InGaZnO4 (amorphous, low density, 5.24 g/cm³), 24 Zn atoms, quenched, defect-free, sample ID 2 by r2SCAN meta-GGA (remark: not checked against measurements; a learned potential made the glass) => width (standard deviation) of the distribution of initial-state 1s shifts over zinc atoms 0.26 eV, most negative Zn 1s core-level binding-energy shift from the average (initial-state approximation) -0.55 eV, largest positive deviation of the initial-state Zn 1s core-electron binding energy (CEBE) from its mean over the atoms 0.43 eV